Zr5FeSb3 (P63/mcm), Co substituting for Fe, 1 in 4 / r²SCAN (remark: doubtful) / substitution energy: -0.4 eV
stannite Cu2ZnGeS4 (I-42m), Ga atom occupying a Cu lattice site, sublattice concentration 1/10 / HSE (remark: doubtful: it includes the strain energy of another functional's geometry) / substitution energy: 2.3 eV
In3Ga3As2Sb4 (Pmm2), Al substituting for Ga (site 1 of 3), 1 in 6 / PET-OMAD-S+D3(BJ) (machine-learned potential) / substitution energy: 0.1 eV
Ba2Mg6Ge3 (P31m), Ga atom occupying a Ge lattice site, sublattice concentration 1/9 / GGA-PBEsol / substitution energy: 0.6 eV
rock-salt TiN, Sb atom occupying a Ti lattice site, sublattice concentration 1/27 / WC (remark: doubtful: it includes the strain energy of another functional's geometry) / substitution energy: 8.4 eV
2H-TaSe2 (P63/mmc), Sn substituting for Ta, 1 in 8 / rVV10 (remark: doubtful: the cell's symmetry or starting geometry may have kept it from a lower structure) / substitution energy: 3.0 eV
ordered In0.4Ga0.6P0.6As0.4 (Cm), Cd atom occupying a Ga lattice site (site 2 of 3), sublattice concentration 1/9 / r²SCAN+D3(BJ) (remark: doubtful) / substitution energy: 1.0 eV
Fe5Al (C2/m), Pt substituting for Fe (next to 8 Fe), 1 in 20 / r²SCAN / substitution energy: -0.6 eV
ZrNbV2Ge2 (P4mm), Hf atom occupying a Nb lattice site, sublattice concentration 1/4 / SCAN (remark: doubtful: it includes the strain energy of another functional's geometry) / substitution energy: -0.4 eV
tetragonal Pb3O4, Nb atom occupying a Pb lattice site (6-fold site), sublattice concentration 1/12 / MS1 (remark: doubtful: it includes the strain energy of another functional's geometry) / substitution energy: -6.2 eV
chalcopyrite CuBS2, Zn atom occupying a B lattice site, sublattice concentration 1/10 / r²SCAN / substitution energy: -0.3 eV
CaCo5 (P6/mmm), Hf substituting for Ca, 1 in 6 / BEEF-vdW (remark: doubtful: it includes the strain energy of another functional's geometry) / substitution energy: -1.1 eV
L12 TiIr3 (Pm-3m), Nb substituting for Ti, 1 in 8 / DFT-LDA (remark: doubtful: it includes the strain energy of another functional's geometry) / substitution energy: 0.5 eV
LaAg5 (P6/mmm), Mg atom occupying an Ag lattice site (6-fold site), sublattice concentration 1/30 / HSE (remark: doubtful) / substitution energy: -0.1 eV
purple gold (AuAl2), Nb atom occupying an Au lattice site, sublattice concentration 1/8 / GGA-PBEsol / substitution energy: 3.2 eV
In4Ga3N7 (Cm), S substituting for N (site 6 of 7), 1 in 21 / r²SCAN / substitution energy: 0.4 eV
Th3P4-type Zr3N4, K atom occupying a Zr lattice site, sublattice concentration 1/12 / HSE (remark: doubtful: it includes the strain energy of another functional's geometry) / substitution energy: 7.8 eV
ordered PbSe0.5Te0.5 (Pmmn), Sb atom occupying a Te lattice site, sublattice concentration 1/8 / GGA-PBEsol / substitution energy: 1.1 eV
TiRu5Si4 (P4/mmm), Bi substituting for Si (site 2 of 2), 1 in 16 / r²SCAN / substitution energy: 4.5 eV
open-framework Si (Si24) (Cmcm), substitutional Zn (site 1 of 3), sublattice concentration 1/60 / SevenNet-0 (machine-learned potential) / substitution energy: 0.5 eV
PdGeSe3 (C2/m), Al atom occupying a Ge lattice site, sublattice concentration 1/6 / HSE (remark: doubtful: it includes the strain energy of another functional's geometry) / substitution energy: -0.4 eV
SrBeF4 (P2_1/c), Cu atom occupying a Be lattice site, sublattice concentration 1/8 / r²SCAN / substitution energy: 6.2 eV
GeAs2Te4 (R-3m), Rh atom occupying a Te lattice site (3-fold site), sublattice concentration 1/16 / HSE (remark: doubtful: it includes the strain energy of another functional's geometry) / substitution energy: -0.7 eV
ZrTaSe4 (P-3m1), S atom occupying a Se lattice site (next to 3 Ta), sublattice concentration 1/16 / optB88-vdW (remark: doubtful: it includes the strain energy of another functional's geometry) / substitution energy: -0.6 eV